According to DFT (PBEsol), rock-salt LiCl (-2% (001) biaxial strain) has a static dielectric constant of 11.4. Experiment gives unstrained LiCl (NaCl type, Fm-3m) a static permittivity of 12 (infrared reflectivity oscillator fit). According to DFT (PBE), HfGeO4 in Cmmm, #65 has a static dielectric constant of 22.0. According to DFT (PBEsol), NaPF6 in Fm-3m has a static dielectric constant of 3.3. According to DFT (PBEsol), ScCuS2 in P3m1, #156 (-2.4% uniaxial deformation along [0001]) has a static dielectric constant of 19.6. At the DFT (PBEsol) level, Na2SnO3 in Cmcm, #63 shows a static dielectric constant of 13.5. At the DFT (PBEsol) level, ScGaAl2N4 in Cm, #8 shows a static dielectric constant of 10.5. According to DFT (PBEsol), tetragonal PbTiO3 in P4mm (-1.2% biaxial strain in the (001) plane) has a static dielectric constant of 47.8. In experiments on unstrained PbTiO3 (P4mm), the static permittivity is 203 (eps33, constant stress, poled). At the DFT (PBE) level, half-Heusler LiZnP (-1% (001) biaxial strain) shows a static dielectric constant of 15.7. Experimentally, unstrained LiZnP (zincblende, F-43m) has a static permittivity of 9.6. At the DFT (PBEsol) level, ordered Cd0.5Zn0.5S in P3m1, #156 shows a static dielectric constant of 9.4. At the DFT (PBEsol) level, 2H-SiC shows a static dielectric constant of 10.6. In the lab, SiC (4H, P63mc) shows a static permittivity of 10.3. According to DFT (PBEsol), GaScB2N4 in Cm, #8 (keeping the GaAlB2N4 lattice) has a static dielectric constant of 13.3. According to DFT (PBE), Ca2TiSnO6 in Pmm2, #25 has a static dielectric constant of 66.0.